titanium iron arsenide (TiFeAs) (P-62m) by r2SCAN => percent expansion of the a axis for 1% volume expansion 0.33, relative change in cell parameter c (%) for a relative volume change of 1% 0.35
MgTiIn2 intermetallic (P4/mmm) by r2SCAN => percent expansion of the a axis for 1% volume expansion 0.35, relative change in cell parameter c (%) for a relative volume change of 1% 0.30
In2SbAs (I-42d) by r2SCAN+rVV10 => percent expansion of the a axis for 1% volume expansion 0.34, relative change in cell parameter c (%) for a relative volume change of 1% 0.33
Sr3NiIrO6 (R-3c) by r2SCAN+U => percent expansion of the a axis for 1% volume expansion 0.35, relative change in cell parameter c (%) for a relative volume change of 1% 0.30
magnesium copper phosphide (MgCuP) (Pnma) by r2SCAN => percent expansion of the a axis for 1% volume expansion 0.35, relative change in lattice constant b (%) for a volume expansion of 1% 0.33, relative change in cell parameter c (%) for a relative volume change of 1% 0.31
yttrium bismuth oxide (Y6BiO12) (R-3) by r2SCAN (remark: In frozen waves, with the same functional and other k-points, the mode nearest to the one at 115 cm⁻¹ lies at 126, so that frequency is doubtful) => percent expansion of the a axis for 1% volume expansion 0.33, relative change in cell parameter c (%) for a relative volume change of 1% 0.35
CdZn4Te4Se (Imm2) by r2SCAN+rVV10 => percent expansion of the a axis for 1% volume expansion 0.34, relative change in lattice constant b (%) for a volume expansion of 1% 0.34, relative change in cell parameter c (%) for a relative volume change of 1% 0.32
lanthanum aluminum oxide (LaAl12O19) (P6_3mc) by r2SCAN => percent expansion of the a axis for 1% volume expansion 0.27, relative change in cell parameter c (%) for a relative volume change of 1% 0.46